Computed values

* Pt(111)/w-Al0.67Sc0.33N(0001)/Pt(111) capacitor in short circuit, 8 cation planes thick, ordered alloy with zigzag chains of the rarer cation, fcc Pt strained to fit the film, abrupt single-domain model, with Nb in place of the metal of the electrode's first plane at its top interface, polarized toward the top interface: HSE06 band edges on the r²SCAN+rVV10 line-up (remark: this method missed its lab check; an electrode reconstructed) electron barrier (interface that the polarization points away from) 2.18 eV, electron barrier (interface that the polarization points toward) 2.02 eV, hole barrier (interface that the polarization points away from) 2.00 eV, hole barrier (interface that the polarization points toward) 2.15 eV